HfB12 (space group Fm-3m) was studied in r2SCAN+rVV10, where its enthalpy of formation equals -0.2 eV/atom.
TiNi<sub>2</sub>B<sub>4</sub> (space group Immm) was studied in r²SCAN, where its enthalpy of formation equals -0.6 eV/atom.